{"compound": "polar orthorhombic Hf0.5Zr0.5O2 (space group 29) with a cation-site Ce fraction of 6.25%", "system": "(001) film at -2% biaxial strain, one quasi-random Hf15Zr15Ce2O64 cell", "method": "r2SCAN+rVV10", "remark": "not checked against measurements", "mean strain-clamped static permittivity, electronic plus ionic": 22.6, "static dielectric constant normal to the film at fixed strain": 24.7, "ε_∞ (mean)": 5.04, "ε_a at fixed strain (static, long axis)": 19.7, "low-frequency dielectric constant along [010], clamped cell": 23.4, "low-frequency dielectric constant along [001], the polar axis, at constant strain": 24.7}
{"compound": "monoclinic (P21/c) Hf0.5Zr0.5O2 with Al on 12.5% of the cation sites, Ge on 6.25% of the cation sites and compensating vacancies on 3.12% of the O sites", "system": "stress-free, one quasi-random Hf13Zr13Al4Ge2O62 cell", "method": "DFT-LDA", "mean strain-clamped static permittivity, electronic plus ionic": 18.9, "lowest principal static dielectric constant at constant strain": 16.4, "intermediate principal clamped static permittivity ε^S": 19.1, "largest principal static relative permittivity ε^S": 21.1}